First-principles data

According to rev-vdW-DF2, parallel-stacked bilayer BN sliding from the Ab Bc to the Ab Ca configuration (out-of-plane pressure of 1 GPa, stacking labeled bottom to top, anions in uppercase) (remark: not checked against measurements; this method probably binds layers somewhat too strongly) has an interlayer sliding barrier of 5.46 meV per unit cell and an interlayer sliding barrier per unit area of 1.002 meV/Å^2.